Computed values

rev-vdW-DF2 predicts that the reaction Ru(cyclo[C(CH2CH2)CHCHCHCH])(dmpd)* → Ru(dmpd)* + cyclo[C(CH2CH2)CHCHCHCH]* on Ru(10-11) (dmpd: 2,4-dimethylpentadienyl) (remark: this method missed its lab check) has a forward barrier E_a,fwd, referenced to the adsorbed reactant of 0.27 eV.
RPBE//rev-vdW-DF2 predicts that the reaction BHF* → BH* + F* on Rh(211) (remark: a lower path, on which other bonds change too, may exist) has a forward barrier E_a,fwd, referenced to the adsorbed reactant of 1.01 eV.
RPBE//rev-vdW-DF2 predicts that the dissociation of adsorbed CH3C(C)N into adsorbed CH3CC and N on Co(0001) has a forward barrier E_a,fwd, referenced to the adsorbed reactant of 0.94 eV.
optB88-vdW//rev-vdW-DF2 predicts that the reaction Al(Me-amd)(CH3)* → Al(Me-amd)* + CH3* on Al-terminated RuAl(100) (Me-amd: N,N'-dimethylacetamidinate) (remark: the same calculation in rev-vdW-DF2 missed its lab check) has a forward barrier E_a,fwd, referenced to the adsorbed reactant of 1.29 eV.
rev-vdW-DF2 predicts that the decomposition of chemisorbed or physisorbed CH3NH2 to surface-bound CH2NH2 and H on Al/Co-terminated CoAl(110) (remark: this method missed its lab check) has a forward barrier E_a,fwd, referenced to the adsorbed reactant of 0.78 eV and a transition-state energy referenced to the vapour-phase reactant of -0.33 eV.
rev-vdW-DF2 gives the reaction Ni(acac)2* → Ni(CH3C(O)CHC(CH2)O)(acac)* + H* on Si-terminated NiSi2(111) (acac: acetylacetonate) (remark: this method missed its lab check; a lower path, on which other bonds change too, may exist; the barrier may be too low, as DFT didn't follow the whole path) a forward barrier E_a,fwd, referenced to the adsorbed reactant of 1.16 eV and a transition-state energy referenced to the vapour-phase reactant of -0.63 eV.
RPBE//rev-vdW-DF2 gives bond scission in adsorbed AlH(N(CH3)3) yielding the adsorbates AlH and N(CH3)3 on the Ni(111) facet (remark: only an estimate, as no saddle converged; further bonds break past the saddle) a forward barrier E_a,fwd, referenced to the adsorbed reactant of 1.41 eV.
rev-vdW-DF2 predicts that the reaction BHBr2* → BHBr* + Br* on Mo(111) (remark: this method missed its lab check; a reactant or product has no intact minimum; further bonds break past the saddle) has a forward barrier E_a,fwd, referenced to the adsorbed reactant of 0.05 eV and a transition-state energy referenced to the vapour-phase reactant of -2.85 eV.
optB88-vdW//rev-vdW-DF2 predicts that the decomposition of chemisorbed or physisorbed COOH to surface-bound CO2 and H on Al/Ir-terminated IrAl(110) (remark: the same calculation in rev-vdW-DF2 missed its lab check) has a forward barrier E_a,fwd, referenced to the adsorbed reactant of 0.86 eV.
RPBE//rev-vdW-DF2 gives the reaction MoCl2* → MoCl* + Cl* on Si-terminated hexagonal MoSi2(10-11) (remark: a bond is so stretched that an adsorbate may be little more than its pieces; the barrier may be too low, as DFT didn't follow the whole path; the barrier may be far too high, as the path may not begin at the reactant's lowest pose; the path may not begin at the reactant's pose) a forward barrier E_a,fwd, referenced to the adsorbed reactant of 0.53 eV.
rev-vdW-DF2 gives the reaction SiH2OCH3* → CH3O* + SiH2* on Si-terminated NbSi2(10-12) (remark: this method missed its lab check; the surface itself rearranges) a forward barrier E_a,fwd, referenced to the adsorbed reactant of 0.16 eV.
optB88-vdW//rev-vdW-DF2 gives dissociation of adsorbed CH2C(CH)N into CH2CCH* and N* on Al-terminated θ-CuAl2(001) (remark: the same calculation in rev-vdW-DF2 missed its lab check; the surface itself rearranges) a forward barrier E_a,fwd, referenced to the adsorbed reactant of 1.35 eV.